Calculated properties

We ran r2SCAN+U on ZnNi₉O₁₀ [P-1, #2] and found that its G is 104 GPa and its Young's modulus is 267 GPa.
We ran r2SCAN on Zr₄ZnGa [I422, #97] and found that its G is 50 GPa and its Young's modulus is 130 GPa.
We ran r2SCAN+rVV10 on Pb₆SiO₈ [F-43m, #216] and found that its G is 24 GPa and its Young's modulus is 60 GPa.
We ran r2SCAN+rVV10 on La₃Nd₂Sn₄ [P2₁/c, #14] and found that its G is 26 GPa and its Young's modulus is 68 GPa.
When ScGaO₃ [C2/m, #12] is calculated with r2SCAN+rVV10, the G is 70 GPa and the Young's modulus is 183 GPa.
When YMg₂O₃ [Immm, #71] is calculated with r2SCAN, the G is 85 GPa and the Young's modulus is 214 GPa.
We ran r2SCAN+rVV10 on BaCu [P6₃/mmc, #194] and found that its G is 8 GPa and its Young's modulus is 20 GPa.
We ran r2SCAN on Cs3BiSe3 [P213] and found that its G is 5 GPa and its Young's modulus is 14 GPa.